Computed values

crystal; theory; remark; result
a-Se60Ge23In17; r²SCAN+rVV10; a learned potential made the glass; "density ρ 4.903 g/cc; E 25.5 GPa; ⟨CN⟩ 3.10; average bond length 2.546 Å; energy of formation ΔE_f -0.347 eV/atom"
amorphous Hf89Al11 oxynitride with 43% N; r²SCAN+rVV10; a learned potential made the glass; "density ρ 9.399 g/cc; E 173 GPa; ⟨CN_cation⟩ 5.68; average bond length 2.106 Å; energy of formation ΔE_f -2.77 eV/atom"
amorphous Sb25Ge5Te70; r²SCAN+rVV10; a learned potential made the glass; "density ρ 5.813 g/cc; E 20.7 GPa; ⟨CN⟩ 2.59; average bond length 2.860 Å; energy of formation ΔE_f 0.0320 eV/atom"
a-ZnO-SnO2-In2O3 (22.6 mol% SnO2 and 2.6 mol% In2O3, balance ZnO); r²SCAN+rVV10; a learned potential made the glass; "density ρ 5.959 g/cc; E 102 GPa; ⟨CN_cation⟩ 4.67; average bond length 2.022 Å; energy of formation ΔE_f -1.62 eV/atom"
a-Si0.64Al0.26B0.1O1.01N0.54; r²SCAN+rVV10; a learned potential made the glass; "density ρ 2.725 g/cc; E 134 GPa; ⟨CN_cation⟩ 4.00; average bond length 1.701 Å; energy of formation ΔE_f -2.22 eV/atom"
amorphous Zn35Sn23Ga22In20 oxide; r²SCAN+rVV10; a learned potential made the glass; "density ρ 6.096 g/cc; E 105 GPa; ⟨CN_cation⟩ 5.02; average bond length 2.032 Å; energy of formation ΔE_f -1.76 eV/atom"
a-SiO2-Y2O3 (molar ratio 90.7:9.3); r²SCAN+rVV10; a learned potential made the glass; "density ρ 2.799 g/cc; E 76.5 GPa; ⟨CN_cation⟩ 4.33; average bond length 1.779 Å; energy of formation ΔE_f -3.11 eV/atom"
amorphous Ta54Si24Zr12Hf10 oxide; r²SCAN+rVV10; a learned potential made the glass; "density ρ 6.225 g/cc; E 94.5 GPa; ⟨CN_cation⟩ 5.27; average bond length 1.929 Å; energy of formation ΔE_f -3.13 eV/atom"
amorphous Si31Se50Te19; r²SCAN+rVV10; a learned potential made the glass; "density ρ 3.631 g/cc; E 12.8 GPa; ⟨CN⟩ 2.63; average bond length 2.364 Å; energy of formation ΔE_f -0.282 eV/atom"
a-Mg0.54Si0.37Ta0.09O0.75N0.5; a learned potential; -; "density ρ 3.596 g/cc; number of atoms per unit volume 82.91 atoms/nm³; ⟨CN_cation⟩ 4.515"
amorphous Ge72La5Te23 oxide; r²SCAN+rVV10; a learned potential made the glass; "density ρ 4.534 g/cc; E 56.9 GPa; ⟨CN_cation⟩ 4.27; average bond length 1.859 Å; energy of formation ΔE_f -1.67 eV/atom"
a-Se75Si25; r²SCAN+rVV10; a learned potential made the glass; "density ρ 3.528 g/cc; E 11.1 GPa; ⟨CN⟩ 2.50; average bond length 2.305 Å; energy of formation ΔE_f -0.289 eV/atom"
a-Al0.87Sr0.13O1.03N0.27; r²SCAN+rVV10; a learned potential made the glass; "density ρ 3.307 g/cc; E 137 GPa; ⟨CN_cation⟩ 4.60; average bond length 1.982 Å; energy of formation ΔE_f -2.80 eV/atom"
a-Y0.47Hf0.37Al0.16O0.93N0.5; r²SCAN+rVV10; a learned potential made the glass; "density ρ 6.716 g/cc; E 131 GPa; ⟨CN_cation⟩ 5.62; average bond length 2.187 Å; energy of formation ΔE_f -2.96 eV/atom"
a-HfO2–Al2O3–Nb2O5 (78.8 mol% HfO2, 12.7 mol% Al2O3, 8.5 mol% Nb2O5); r²SCAN+rVV10; a learned potential made the glass; "density ρ 7.665 g/cc; E 128 GPa; ⟨CN_cation⟩ 5.95; average bond length 2.037 Å; energy of formation ΔE_f -3.49 eV/atom"
a-Se46As37Te17; r²SCAN+rVV10; a learned potential made the glass; "density ρ 4.714 g/cc; E 16.0 GPa; ⟨CN⟩ 2.38; average bond length 2.487 Å; energy of formation ΔE_f 0.00292 eV/atom"
a-Al2O3–HfO2–TiO2–ZrO2 (29.9 mol% Al2O3, 27.3 mol% HfO2, 23.4 mol% TiO2, 19.5 mol% ZrO2); r²SCAN+rVV10; a learned potential made the glass; "density ρ 5.146 g/cc; E 145 GPa; ⟨CN_cation⟩ 5.43; average bond length 1.960 Å; energy of formation ΔE_f -3.42 eV/atom"
a-Si0.69Mg0.31O0.46N0.82; r²SCAN+rVV10; a learned potential made the glass; "density ρ 2.904 g/cc; E 174 GPa; ⟨CN_cation⟩ 4.21; average bond length 1.851 Å; energy of formation ΔE_f -1.75 eV/atom"
a-Si0.61Y0.39O1.38N0.28; r²SCAN+rVV10; a learned potential made the glass; "density ρ 3.734 g/cc; E 105 GPa; ⟨CN_cation⟩ 4.99; average bond length 2.004 Å; energy of formation ΔE_f -2.97 eV/atom"
Ni72Si23Co5 amorphous alloy; r2SCAN; a learned potential made the glass; "density ρ 7.931 g/cc; ⟨CN⟩ 12.1; average bond length 2.471 Å; energy of formation ΔE_f -0.258 eV/atom"
a-SiO2–Y2O3 (75 mol% SiO2, 25 mol% Y2O3); r²SCAN+rVV10; a learned potential made the glass; "density ρ 3.589 g/cc; E 80.9 GPa; ⟨CN_cation⟩ 4.97; average bond length 1.985 Å; energy of formation ΔE_f -3.33 eV/atom"
amorphous Co67B16Si12Fe5; r2SCAN; a learned potential made the glass; "density ρ 7.823 g/cc; ⟨CN⟩ 12.1; average bond length 2.423 Å; energy of formation ΔE_f -0.0600 eV/atom"
W62Si38 amorphous alloy; r2SCAN; a learned potential made the glass; "density ρ 13.83 g/cc; ⟨CN⟩ 12.1; average bond length 2.773 Å; energy of formation ΔE_f 0.125 eV/atom"
a-Ta2O5-Al2O3 (molar ratio 84:16); r²SCAN+rVV10; a learned potential made the glass; "density ρ 6.914 g/cc; E 85.3 GPa; ⟨CN_cation⟩ 5.37; average bond length 1.930 Å; energy of formation ΔE_f -3.04 eV/atom"
a-Se76Sb19Te5; r²SCAN+rVV10; a learned potential made the glass; "density ρ 4.853 g/cc; E 16.6 GPa; average bond length 2.540 Å; energy of formation ΔE_f -0.0263 eV/atom"
a-ZrO2-GeO2-TeO2 (molar ratio 90:5:5); r²SCAN+rVV10; a learned potential made the glass; "density ρ 5.435 g/cc; E 133 GPa; ⟨CN_cation⟩ 6.34; average bond length 2.120 Å; energy of formation ΔE_f -3.43 eV/atom"
a-Nb2O5–HfO2–ZrO2 (24.2 mol% Nb2O5, 41 mol% HfO2, 34.8 mol% ZrO2); r²SCAN+rVV10; a learned potential made the glass; "density ρ 6.302 g/cc; E 121 GPa; ⟨CN_cation⟩ 6.19; average bond length 2.072 Å; energy of formation ΔE_f -3.34 eV/atom"
a-Ta2O5–Y2O3–Al2O3 (45 mol% Ta2O5, 45 mol% Y2O3, 10 mol% Al2O3); r²SCAN+rVV10; a learned potential made the glass; "density ρ 6.660 g/cc; E 112 GPa; ⟨CN_cation⟩ 6.11; average bond length 2.133 Å; energy of formation ΔE_f -3.44 eV/atom"
a-Te55Se38Ge7; r²SCAN+rVV10; a learned potential made the glass; "density ρ 5.183 g/cc; E 17.1 GPa; ⟨CN⟩ 2.31; average bond length 2.630 Å; energy of formation ΔE_f 0.0518 eV/atom"
amorphous In2O3-doped ZnO (19.8 mol% In2O3); r²SCAN+rVV10; a learned potential made the glass; "density ρ 6.142 g/cc; E 93.9 GPa; ⟨CN_cation⟩ 4.58; average bond length 2.056 Å; energy of formation ΔE_f -1.61 eV/atom"
amorphous Al67Si27Zr6 oxide; r²SCAN+rVV10; a learned potential made the glass; "density ρ 3.081 g/cc; E 128 GPa; ⟨CN_cation⟩ 4.56; average bond length 1.794 Å; energy of formation ΔE_f -3.14 eV/atom"
a-HfO2–Ta2O5 (82.4 mol% HfO2, 17.6 mol% Ta2O5); r²SCAN+rVV10; a learned potential made the glass; "density ρ 8.831 g/cc; E 133 GPa; ⟨CN_cation⟩ 6.21; average bond length 2.067 Å; energy of formation ΔE_f -3.48 eV/atom"